Simulation summary

When Al3Ga2Hf (P-4m2, #115) is calculated with DFT (r2SCAN), the Al 3p PDOS per atom integrated over occupied states is 1.9 and the centroid of the occupied Al 3p PDOS (E_F = 0) is -3.92 eV.

When BiMg2Rh (P4/mmm, #123) is calculated with DFT (r2SCAN), the width of the hyperbolic region is 0.00 eV and the avg. Im ε_inter for λ from 800 to 2500 nm is 28.

When Ge3Na2P3 (C2/m, #12) is calculated with DFT (r2SCAN), the B/G is 1.61, the longitudinal elastic wave velocity (v_l) is 4.38 km/s, the v_t is 2.55 km/s, the mean acoustic wave velocity is 2.83 km/s, the Debye temperature is 298 K and the glass limit of κ_lat is 0.66 W m-1 K-1.

We ran DFT (r2SCAN) on AuTiV2 (Ama2, #40) and found that its D(E_F) is 0.84 per eV per atom.

We ran r2SCAN+rVV10 on CrSnTe4Tl (Pm, #6) and found that its atomic volume is 33 Å³/atom.

We ran DFT (r2SCAN) on BiPd2SbSc2 (Pm, #6) and found that its average Sc Bader charge is 1.61 e, its average Pd Bader charge is -1.15 e, its average Bi Bader charge is -0.47 e and its average Sb Bader charge is -0.46 e.

When Al5Ba20O44Ru7 (Pm, #6) is calculated with DFT (r2SCAN), the average Ba Bader charge is 1.59 e, the average Al Bader charge is 2.55 e, the average Ru Bader charge is 1.95 e and the average O Bader charge is -1.32 e.

When Au2SnZr (I4/mmm, #139) is calculated with DFT (r2SCAN), the formation energy is -0.4 eV atom⁻¹.

We ran DFT (r2SCAN) on Ti8CrGa2 (Immm) and found that its Fermi-level DOS projected onto Ti 3d orbitals (per eV per Ti atom) is 0.80, its Fermi-level DOS projected onto Cr 3d orbitals (per eV per Cr atom) is 0.55, its Fermi-level DOS projected onto Ga 4s orbitals (per eV per Ga atom) is 0.010 and its Fermi-level DOS projected onto Ga 4p orbitals (per eV per Ga atom) is 0.19.

We ran DFT (r2SCAN) on BaGe2Mn3 (P63/mmc, #194) and found that its D(E_F) is 0.34 per eV per atom.

We ran hybrid DFT (HSE06) on NaIrAsO6 (P-31c) and found that its calculated minimum direct energy gap is 1.66 eV.

When AcCa2Se4Tl (P2/m, #10) is calculated with r2SCAN+rVV10 shifted to the HSE06 gap, the refractive index n along [010] at λ = 589 nm is 2.64, the n (E ∥ a, λ = 589 nm) is 2.66 and the index of refraction at 589 nm for light polarized perpendicular to the ab-plane is 2.71.

When Bi2Pd2Sr (P21/m, #11) is calculated with hybrid DFT (HSE06), the calculated band gap E_g is 0.0 eV. Measurements on Bi2Pd2Sr (CaBe2Ge2 type, P4/nmm) find a band gap of 0 eV (a metal, no gap).

When Bi2Cs2Hf (Ibam, #72) is calculated with r2SCAN+rVV10, the bismuth 6p band centre (filled states only, valence band top at zero) is -1.67 eV.

When CaFe4La3O12 (Pm, #6) is calculated with r2SCAN+U, the minimum iron–oxygen bond distance d_min is 1.97 Å, the minimum calcium–oxygen bond distance d_min is 2.36 Å and the minimum lanthanum–oxygen bond distance d_min is 2.40 Å.

When YbCO3 (Pmmn) is calculated with DFT (r2SCAN), the O 2p PDOS per atom integrated over occupied states is 4.3 and the oxygen 2p band centre (filled states only, valence band top at zero) is -7.29 eV.

We ran DFT (r2SCAN) on Fe3MnSi4 (R3, #146) and found that its bulk modulus is 210 GPa.

We ran r2SCAN+rVV10 on PaRb3Sr2Te6 (C2/m, #12) and found that its electron effective mass m_n* (density of states) is 23 m₀, its N_C (300 K) is 2.8e+21 per cm³, its energy distance from the lowest conduction band to the next is 0.13 eV, its effective mass (holes) is 3.2 m₀, its density of states effective mass of holes is 6.9 m₀ and its valence band effective density of states N_v at 300 K is 4.5e+20 per cm³.

When Cs2PbCl4 (I4/mmm) is calculated with r2SCAN with spin–orbit coupling, the VB spin splitting is 0.00 meV, the k-linear spin-splitting coefficient of the valence band is 0.00 eV Å, the SOC-induced conduction-band spin splitting is 0.00 meV and the CB spin-splitting coefficient α is 0.00 eV Å.

When BiCrMgO5 (P21/c, #14) is calculated with r2SCAN+U, the B/G is 2.28, the longitudinal elastic wave velocity (v_l) is 4.52 km/s, the v_t is 2.38 km/s, the mean acoustic wave velocity is 2.66 km/s, the Debye temperature is 330 K and the glass limit of κ_lat is 0.90 W m-1 K-1.

We ran DFT (r2SCAN) on Mn3N (Amm2) (remark: metallic, and in good metals electrons carry most of the heat) and found that its B/G is 1.16, its longitudinal elastic wave velocity (v_l) is 5.95 km/s, its v_t is 3.77 km/s, its mean acoustic wave velocity is 4.14 km/s, its Debye temperature is 539 K and its glass limit of κ_lat is 1.4 W m-1 K-1.

We ran DFT (r2SCAN) on LaNi2Si3 (I4/mmm, #139) and found that its shear elastic modulus is 68.8 GPa, its E is 174 GPa, its Poisson's ratio ν is 0.26, its ρ is 5.77 g/cm3, its incompressibility K is 122 GPa and its A^U is 0.38.

We ran r2SCAN+U+rVV10 on C2H9FeNO7P2 (P-1, #2) and found that its mean-field ordering temperature is 13 K and its Weiss temperature θ_W is -1.6 K.

When La3Pt13B2 (P6/mmm) is calculated with DFT (r2SCAN), the reflectivity (450 nm) is 56 %, the reflectivity (550 nm) is 60 %, the reflectivity (633 nm) is 61 % and the reflectivity (650 nm) is 62 %.

When Y2ScSb3 (C2/m) is calculated with r2SCAN+rVV10, the ε″ (interband, 0.5 eV) is 3.3, the ε″ (interband, 0.75 eV) is 0.73, the ε″ (interband, 1 eV) is 12, the ε″ (interband, 1.25 eV) is 16, the ε″ (interband, 1.5 eV) is 15 and the ε″ (interband, 2 eV) is 13.

We ran DFT (r2SCAN) on Ru3Ti2Y (P4/mmm, #123) and found that its ε″ (interband, 3 eV) is 26 and its ε″ (interband, 5 eV) is 12.

When GaMgPt2 (I4/mmm, #139) is calculated with DFT (r2SCAN), the absorption cross section per particle volume (C_abs/V) for a small sphere immersed in water, 400 to 700 nm is 18 μm²/μm³ and the absorption cross section per particle volume (C_abs/V) for a small sphere immersed in water, 700 to 1350 nm is 5.0 μm²/μm³.

When Br5MnTl2 (Cm, #8) is calculated with r2SCAN+U+rVV10, the E_above_hull is 93 meV per atom, the ρ is 5.47 g/cm3 and the DFT+SOC formation energy is -0.852 eV atom⁻¹.

We ran r2SCAN+rVV10 on HgMgP4Sn2 (I-4, #82) and found that its E(VB) − E(VB−1) is 0.00 eV.

When CoO4SnZn (Imma, #74) is calculated with r2SCAN+U, the energy separation to the next valence band of the same spin is 0.00 eV.

When HgLu2S4 (Fd-3m, #227) is calculated with DFT (r2SCAN), the sulfur 3p band centre (filled states only, valence band top at zero) is -2.03 eV.

When GaMn4V5 (P4/mmm, #123) is calculated with DFT (r2SCAN), the logarithmic derivative of the magnetic moment with respect to volume is 1.68 and the incompressibility K is 96.1 GPa.